First-principles data

We ran rev-vdW-DF2 on the elementary step Al(C2H5)2* + * → Al(C2H5)* + C2H5* on Al-terminated Ni2Al3(10-11) (remark: this method puts whole depositions too far uphill) and found that its ΔrE for separately adsorbed species is -0.64 eV.